Calculated properties

SiO2(101) (α-cristobalite, 4.9 single silanols/nm²), band of the torsion of CH3 bonded to N (mixed with the skeletal bend at Hf bonded to three N and two O; rock of CH3 bonded to N; 2 modes per cell) at the reacting site after the step B-O-H* + Hf(NMe2)4 → B-O-Hf(NMe2)3* + HNMe2 (earlier: BCl3 binds at O-H and loses Cl as HCl, then H2O replaces the grafted group's Cl with OH, releasing HCl (twice)), 1.6 nm² surface cell | r²SCAN+rVV10 (remark: such values missed their lab check in r2SCAN+rVV10; the product may have lower forms; less sure, as it couples to atoms that were held) | harmonic wavenumber (intensity-weighted mean): 332 cm-1 | harmonic wavenumber with D in place of H: 286 cm-1